Calculated properties

[GGA-PBE] YGaAl2N4 (P-42m): volume per atom = 12.8 Å3/atom
[SevenNet-0 (machine-learned potential)] SnNi2Ga2 (P4/mbm): volume per atom = 15.0 Å3/atom
[CHGNet 0.3.0 (machine-learned potential)] TaBiBa2O6 (P4/mmm), at a pressure of 8 GPa: volume per atom = 15.4 Å3/atom
[PET-OMAD-S (machine-learned potential)] InGaAl2N4 (Pmm2): volume per atom = 11.4 Å3/atom